DFT results

Compound, Case, Functional, Remark, "Slab energy in excess of the bulk crystal and free HCl at 0 K, divided by the total area of both surfaces [J/m2]", Energy with respect to the bulk monoclinic (P21/c) phase and isolated HCl at 0 K [meV per cation]
vacuum-separated ZrO2 (011) slab containing 8 cation planes and constructed from the non-centrosymmetric orthorhombic structure (space group Pca2_1), "polar axis c, with 1 HCl taken up on each face per 38 Å² cell", one-shot HSE06 on r2SCAN+rVV10 orbitals and geometries, not checked against measurements; includes the effect of the field from its faces' net charge; it may have no barrier to the lower form; only metastable, 0.647, 253.3